First-principles data

- interstitial H near the interface of amorphous Al2O3 on ZnO(11-20), host a-Al2O3, depth from interface 1: 1.8 Å, bonded neighbors: 1 O at q = +1, 1 Al at q = -1: r2SCAN (remark: one site in one model; shallow levels aren't counted) stable charge state across the ZnO band gap 1 e